First-principles data

Crystal & Space group & System & Functional & Volume [Å³/atom] \\
\hline
Al3Cu8CoTi4 & P4/mmm & - & SevenNet-l3i5 (machine-learned potential) & 13.7 \\
TaAg2LiSe4 & I-4 & -3% uniaxial strain along [100] & PET-OMat-S+D3(BJ) (machine-learned potential) & 25.1 \\